First-principles data

Calculations on a surface Rh atom (bonded to 9 Rh, and to Cl of the adsorbate; level with the adsorbate-free surface's top heavy atom; one of 6 alike) beside intact adsorbed TiCl4 on bare Rh(111) (coverage 1.01 per nm²) with r²SCAN+rVV10 yield a d_min(Rh–Rh) of 2.63 Å, a largest bonded Rh–Rh distance of 2.73 Å and a rhodium–chlorine bond distance to the adsorbate of 2.56 Å.